Formula; Space group; Case; Functional; Remark; Temperature of complete disorder from a cluster expansion fitted to a machine-learned potential and scaled to DFT [K]
Na2Sr2Hg; I4/mmm; pair: Na Sr; PET-MAD scaled to r2SCAN, in a cluster expansion on structures that the potential relaxed and DFT didn't; or higher; 4000
ZrIn; P4/mmm, tetragonal; -; PET-MAD scaled to r2SCAN, in a cluster expansion on structures that the potential relaxed and DFT didn't; or higher; 4000